ordered InP₀.₆As₀.₄ (010) (space group Cm, No. 8), 8.6 Å thick film by r²SCAN -> ionization potential (IP) 5.3 eV
rock-salt CaS (001), 5.6 Å thick film by GGA-PBE -> ionization potential (IP) 4.9 eV
TlCl (space group Fm-3m), (001) surface, 13.1 Å film by GGA-PBE -> ionization potential (IP) 5.6 eV
ordered GeTe₀.₇₅Se₀.₂₅, 2D form by PBE0@PBE -> ionization potential (IP) 4.8 eV